formula; space group; case; method; distance from the Fe atom to its nearest neighbour, Te (charge +1) [Å]; displacement of the Fe atom from the lattice site (charge +1) [Å]; distance from the Fe atom to its nearest neighbour, Te (charge 0) [Å]; displacement of the Fe atom from the lattice site (charge 0) [Å]; distance from the Fe atom to its nearest neighbour, Te (charge -1) [Å]; displacement of the Fe atom from the lattice site (charge -1) [Å]
ordered Mg0.75Cd0.25Te; P-43m; substitutional iron impurity at the magnesium site (FeMg), an ordered alloy; r2SCAN+rVV10; 2.62; 0.01; 2.66; 0.01; 2.64; 0.01